First-principles data

Sb4Te3 (space group C2/m)
functional: BEEF-vdW
computed occupied-unoccupied gap: 0.000 eV

ordered Hg₀.₅Zn₀.₅Se (space group I4̄2d), indium substituting for mercury (InHg), 1 in 10
functional: optB88-vdW
computed occupied-unoccupied gap: 0.000 eV

Ga₄Al₄Te₃Se₅ (space group P3m1), chlorine substituting for selenium (ClSe) (site 2 of 5), 1 in 20
functional: HSE06+D3(BJ)
computed occupied-unoccupied gap: 0.000 eV

SnZnSSe, bromine substituting for selenium (BrSe) in a sheet, 25% Br
functional: HISS
computed occupied-unoccupied gap: 0.569 eV
total spin moment ms of the cell: 1 μ_B
maximum local spin moment: 0.150 μ_B

Hf₃PtS₈ (space group C2/m), arsenic substituting for sulfur (AsS) (site 3 of 4), 1 in 24
functional: HSE06+D3(BJ)
computed occupied-unoccupied gap: 0.806 eV
total spin moment ms of the cell: 1 μ_B
maximum local spin moment: 0.409 μ_B

HgCrF₆ (space group R3̄)
functional: HSE06
computed occupied-unoccupied gap: 2.954 eV
maximum local spin moment: 1.743 μ_B

Sn₅Ge₄Si₃ (space group P3m1), gallium substituting for germanium (GaGe) (next to 1 Ge and 3 Sn), 1 in 12
functional: vdW-DF3-opt1
computed occupied-unoccupied gap: 0.000 eV

Y₂Sc₃In₂N₇ (space group I4mm), oxygen substituting for nitrogen (ON) (next to 5 Sc and 1 Y), 7.14% O
functional: HSE06
computed occupied-unoccupied gap: 0.000 eV

K3Ni2F7 (space group I4/mmm), neutral F vacancy (site 2 of 3), 24-atom cell
functional: DD-r²SCANH
remark: not the ground state
computed occupied-unoccupied gap: 3.561 eV
total spin moment ms of the cell: 7 μ_B
maximum local spin moment: 1.862 μ_B

Ag₂HgSiSe₂Te₂ (space group C2), zinc substituting for mercury (ZnHg), 1 in 4
functional: PBEsol
computed occupied-unoccupied gap: 0.161 eV

AlB₂P₃ (space group P3m1), silicon substituting for boron (SiB) (site 4 of 4), 8.33% Si
functional: WC
computed occupied-unoccupied gap: 0.000 eV

ZrSnS2Se2 (space group Cm), neutral Sn-on-Zr antisite (site 2 of 2), 24-atom cell
functional: LDA
computed occupied-unoccupied gap: 0.026 eV

InAl9Sb10 (space group P1), neutral Sb vacancy (site 3 of 10), 40-atom cell
functional: r2SCAN
computed occupied-unoccupied gap: 0.000 eV

Cd3Ga2GeO8 (space group Cm), neutral Cd vacancy (site 2 of 3), 28-atom cell
functional: DD-r²SCANH
computed occupied-unoccupied gap: 1.473 eV
total spin moment ms of the cell: 2 μ_B
maximum local spin moment: 0.875 μ_B

Hg₃SSe₂ (space group Cc)
functional: PBEsol
computed occupied-unoccupied gap: 0.000 eV

In₃Ga₃P₂As₄ (space group P3m1), neutral indium vacancy defect (VIn) (next to 1 As and 3 P), 48-atom cell
functional: HSE06
remark: doubtful: the moment doesn't fit the electron count, so bands are partly filled on this k-mesh
computed occupied-unoccupied gap: 0.000 eV
total spin moment ms of the cell: 2 μ_B
maximum local spin moment: 0.341 μ_B

ordered Sn₀.₅Si₀.₁₂₅Ge₀.₃₇₅ (space group Pm)
functional: PBEsol
computed occupied-unoccupied gap: 0.000 eV

In₅GaTeSe₅ (space group P3m1), germanium substituting for gallium (GeGa), 1 in 4
functional: HISS
computed occupied-unoccupied gap: 0.000 eV

Cu2ZnGeTe4 (space group I-42m)
functional: HSE12s
computed occupied-unoccupied gap: 0.449 eV

In₃GaAl₃N₇ (space group R3m), neutral aluminum vacancy defect (VAl) (site 2 of 3), 42-atom cell
functional: r²SCAN+D4
remark: doubtful: the moment doesn't fit the electron count, so bands are partly filled on this k-mesh
computed occupied-unoccupied gap: 0.000 eV

stannite Cu2ZnGeS4 (space group I-42m), Pb substituting for Ge, 1 in 4
functional: PBEsol
computed occupied-unoccupied gap: 0.000 eV

ordered In₀.₇₅Al₀.₂₅Sb (space group R3m)
functional: LDA
computed occupied-unoccupied gap: 0.000 eV

InGa₃Al₄As₈ (space group Pm), neutral arsenic-on-gallium antisite defect (AsGa) (site 1 of 3), 32-atom cell
functional: MN12-SX
computed occupied-unoccupied gap: 0.183 eV

Cd₇Se₃Te₄ (space group R3m), chlorine substituting for tellurium (ClTe) (site 2 of 4), 1 in 12
functional: PBEsol
computed occupied-unoccupied gap: 0.000 eV

M-type GdTaO4 (space group C2/c), N substituting for O (3-fold site), 1 in 16
functional: HSE06
computed occupied-unoccupied gap: 2.359 eV
total spin moment ms of the cell: 29 μ_B
maximum local spin moment: 6.945 μ_B

LaYO2 (space group R-3m)
functional: HSE12
computed occupied-unoccupied gap: 0.000 eV

Ag₂CdGeSe₂Te₂ (space group Fmm2), arsenic substituting for tellurium (AsTe), 1 in 8
functional: HSE06
computed occupied-unoccupied gap: 0.000 eV

Ge₄SSe₂Te (space group Pm), gallium substituting for germanium (GaGe) (next to 2 Se and 1 Te), 12.5% Ga
functional: rev-vdW-DF2
computed occupied-unoccupied gap: 0.000 eV

ordered Si₀.₅Ge₀.₅ (space group P2₁/m), neutral germanium vacancy defect (VGe) (site 1 of 3), 48-atom cell
functional: N12
computed occupied-unoccupied gap: 0.000 eV

clinopyroxene cobalt metagermanate, neutral germanium-on-cobalt antisite defect (GeCo) (site 2 of 2), 40-atom cell
functional: PBEsol
computed occupied-unoccupied gap: 0.000 eV

Cu₃Nb₂O₈ (space group P1̄), titanium substituting for niobium (TiNb), 1 in 4
functional: HISS
remark: not the ground state
computed occupied-unoccupied gap: 2.088 eV
total spin moment ms of the cell: 5 μ_B
maximum local spin moment: 0.796 μ_B

Ba₄GeTeI₂ (space group P2/m), silicon substituting for germanium (SiGe), 1 in 4
functional: r2SCAN
computed occupied-unoccupied gap: 0.169 eV